Simulation summary

At the rev-vdW-DF2 level, TaCu<sub>5</sub> (P4/mmm) shows an atomic volume of 12.7 Å^3/atom.
According to GGA-PBEsol, Cu2InAlO4 (P2/m) has an atomic volume of 11.7 Å^3/atom.
At the r²SCAN level, Sr4Al5Ga (Amm2) shows a Debye temperature from elastic constants of 307.9 K.
According to r²SCAN, SrAu<sub>2</sub>Ga<sub>2</sub> (P4/nmm) (at 4 gigapascals) has a calculated energy gap of 0.00 eV.